DFT results

crystal	space group	case	theory	remark	result
InGa3Al2N6	P-4m2	-	PET-OMat-S (machine-learned potential)	without LO-TO splitting	maximum zone-center phonon frequency (no LO-TO splitting) 751 cm^-1
GaMgInO₄	R3m	-	PBEsol	-	lowest zone-centre optic mode frequency (negative when imaginary) 98.83 cm^-1
V₂CrTa₃C₆	C2/m	biaxially strained by +0.8% in the (100) plane	PBEsol	-	D(E) averaged from about 0.4 eV below to about 0.4 eV above EF 0.472 states/eV per atom; spin polarization P close to the Fermi level 11.25 %; largest on-site spin moment 1.467 μ_B; E(ε) − E(0) 2.589 meV atom⁻¹; avg. in-plane stress (+ = tension) 5.255 GPa
cesium oxotetrafluorovanadate(V)	Pnma	-	PBE+U	-	net magnetic moment μ 0.00 μB per atom
WMo3S3Te5	Pm	at 2 GPa	rev-vdW-DF2	-	average volume per atom 21.9 Å3/atom
ordered Cd₀.₅Zn₀.₅Te	P3m1	-	PBE	-	directional harmonic mean hole mass ⟨1/mh*⟩⁻¹ 0.172 mₑ
In₅AlP₃As₃	P3m1	sheared by +3.6% between the [112̄0] and [11̄00] axes	PBE+D3(BJ)	-	theoretical lowest direct band-gap energy E_dir 0.232 eV
Sn2GeSiO8	C2	-1.5% biaxial strain in the (001) plane	PBEsol	-	longest center-to-vertex distance in the Si coordination polyhedron 1.641 Å; εzz (z normal to the (001) plane) 0.629 %
Sr₅NiCr₄O₁₄	C2/m	-	PBE+U	-	lattice parameter a 9.811 Å; lattice constant b 5.614 Å; c 11.75 Å; conventional unit-cell parameter β 90.10 °
CuTlO₂	R3̄m	under 6 GPa pressure	PBEsol	-	net magnetic moment μ 0.00 μB per atom
Ti₂Ag	P6₃/mmc	-	r²SCAN	-	D(E) averaged from about 0.2 eV below to about 0.2 eV above EF 1.127 states/eV per atom; spin polarization P close to the Fermi level -7.92 %; largest on-site spin moment 1.171 μ_B
TiMoCo4	Pmma	-	PET-OMat-S (machine-learned potential)	-	lowest zone-centre optic mode frequency (negative when imaginary) -47.14 cm^-1